1. tetragonal Ba1 Cu1 La1 O4 in I4mm, #107, zinc substitutional on copper (Zn_Cu), 1-in-5 replacement: DFT (PBEsol) (remark: doubtful: the average over energy may be far from the value at the Fermi level itself, and can even change the other way) density of states N(E) averaged over approximately EF ± 0.4 eV 0.266 states/eV per atom
2. orthorhombic Ce1 Ir2 Sn2 in Cmme, #67: r2SCAN meta-GGA (remark: doubtful: the cells may be in different spin or electronic states, so their differences needn't come from the stated change) density of states N(E) averaged over approximately EF ± 0.4 eV 1.003 states/eV per atom, electron spin polarization in an energy window around EF 48.06 %, highest spin magnetic moment among all atomic sites 0.854 Bohr magnetons
3. Cu3SbSe4 in I-42m, Zr substituting for Sb, 1 in 4: r2SCAN+SOC density of states N(E) averaged over approximately EF ± 0.4 eV 0.399 states/eV per atom
4. monoclinic Ir1 Zr3 in C2, #5, copper substitutional on iridium (Cu_Ir), 1-in-8 replacement: DFT-LDA density of states N(E) averaged over approximately EF ± 0.4 eV 1.170 states/eV per atom
5. WNi2 in Immm: r2SCAN meta-GGA density of states N(E) averaged over approximately EF ± 0.4 eV 0.573 states/eV per atom
6. Ag3GaTe4 in I-42m, neutral Te vacancy, 32-atom cell: DFT-LDA density of states N(E) averaged over approximately EF ± 0.4 eV 0.534 states/eV per atom
7. hexagonal Co6 Ge6 Ta1 in P6/mmm, #191: HISS density of states N(E) averaged over approximately EF ± 0.4 eV 0.253 states/eV per atom
8. orthorhombic As4 Au1 Cu3 La2 in C222, #21, antimony substitutional on arsenic (Sb_As) (site 3 of 3), 1-in-12 replacement: HSE06 hybrid DFT density of states N(E) averaged over approximately EF ± 0.4 eV 0.141 states/eV per atom
9. damiaoite (PtIn₂), lithium substitutional on indium (Li_In), 1-in-16 replacement: r2SCAN meta-GGA density of states N(E) averaged over approximately EF ± 0.4 eV 0.370 states/eV per atom
10. rhombohedral Au2 In1 Sr1 in R3̄m, #166, cadmium substitutional on indium (Cd_In), 1-in-8 replacement: WC density of states N(E) averaged over approximately EF ± 0.4 eV 0.451 states/eV per atom
11. monoclinic Sb2 Ta1 Zr5 in C2/c, #15, phosphorus substitutional on antimony (P_Sb), 1-in-8 replacement: DFT (PBEsol) density of states N(E) averaged over approximately EF ± 0.4 eV 0.830 states/eV per atom
12. monoclinic Cu2 Ge1 Se3 in Cm, #8, phosphorus substitutional on germanium (P_Ge), 1-in-5 replacement: HSE06 hybrid DFT density of states N(E) averaged over approximately EF ± 0.4 eV 0.148 states/eV per atom
13. orthorhombic Ca1 Y1 Zn4 in Immm, #71, neutral yttrium interstitial (Yᵢ), 24-atom host supercell: r2SCAN meta-GGA density of states N(E) averaged over approximately EF ± 0.4 eV 0.575 states/eV per atom
14. tetragonal Al3 Co2 Ti1 in P4/mmm, #123: DFT-LDA density of states N(E) averaged over approximately EF ± 0.4 eV 0.625 states/eV per atom
15. L1₁-ordered PtCu, titanium substitutional on copper (Ti_Cu), 1-in-16 replacement: HSE06 hybrid DFT density of states N(E) averaged over approximately EF ± 0.4 eV 0.349 states/eV per atom
16. BaZn3P3 in Pm-3n, neutral P-on-Zn antisite, 28-atom cell: HSE06 hybrid DFT density of states N(E) averaged over approximately EF ± 0.4 eV 0.087 states/eV per atom